Simulation summary

formula  symmetry  system  method  remark  γ_surf [J/m2]
MnP  Pnma  (001) surface, 8.7 Å film  r2SCAN  doubtful: it includes the strain energy of another functional's geometry  1.8
InScCdO4  R3m  (11-20) facet, 3.5 Å film  r2SCAN  -  1.0
CuAu-type PtNi  -  (110) facet, 5.7 Å film  vdW-DF-cx  -  2.8
ZnLiKS2  I-4m2  (100) facet, 5.9 Å film  PBEsol  -  0.7
C14 Zn2Mg  -  (10-10) facet, 4.5 Å film  PBEsol  -  1.0
Rh2YSi2  I4/mmm  (100) facet, 4.0 Å film  PET-OMat-S (machine-learned potential)  -  1.8
Mo3W2  Fmmm  (010) facet, 6.7 Å film  PET-OMat-S (machine-learned potential)  -  3.0
Al3Ga2  C2/m  (010) facet, 5.9 Å film  r2SCAN  doubtful: it includes the strain energy of another functional's geometry  0.8
InBi  P63/mmc  (10-10) surface, 14.4 Å film  PET-MAD-S 1.6 (machine-learned potential)  -  0.4
Nb2N3  P-3m1  (10-10) facet, 5.2 Å film  PET-MAD-S 1.6 (machine-learned potential)  -  2.4
PtCoSi2  Pmc21  (010) facet, 11.8 Å film  PET-OMat-S (machine-learned potential)  -  2.0
Al2Cu3Ni3  R-3m  (11-20) facet, 4.1 Å film  MACE-MPA-0 (machine-learned potential)  -  1.6
Al2Ga2InAs5  R3m  (11-20) facet, 8.1 Å film  PET-OMat-S (machine-learned potential)  -  0.5
HgCdSSe  R3m  (11-20) facet, 8.5 Å film  PBEsol  -  0.3
wurtzite-derived ZnSiN2  -  (100) facet, 13.2 Å film  PBE+D3(BJ)  doubtful: it includes the strain energy of another functional's geometry  2.5
NiCoFe  I4mm  (100) facet, 4.9 Å film  LDA  doubtful: it includes the strain energy of another functional's geometry  3.4